DFT results

When CaIn7Sn (Cm) is calculated with r2SCAN, for the best-conducting or the mean polarisation, the lowest plasmon energy for the most conductive or the average polarisation is 11.53 eV.

When NaPoI (P4/nmm) (wavelength: 633, thickness: 10) is calculated with PBE, for the best-conducting or the mean polarisation, the lowest plasmon energy for the most conductive or the average polarisation is 3.24 eV.

We ran r2SCAN, for the best-conducting or the mean polarisation on CaPdIn (P-62m) and found that its lowest plasmon energy for the most conductive or the average polarisation is 10.95 eV.

We ran r2SCAN, for the best-conducting or the mean polarisation on KSrBiBr2 (P4/nmm) and found that its lowest plasmon energy for the most conductive or the average polarisation is 2.40 eV.